Simulation summary

DLPNO-CCSD(T)/CBS//B3LYP-D4 plus ωB97M-V/SMD solvation predicts that the aqueous cleavage of the Si-H bond of SiH(OH)2-H by HF (3 further explicit waters, etchant at 1 mol/L, associative path) (remark: this method missed its lab check) has a largest free energy barrier at 25 °C measured from the reactants or any preceding minimum of 72.8 kJ/mol and a log10 of the per-bond transition state theory rate in s⁻¹ at 25 °C in 1 M etchant of 0.0.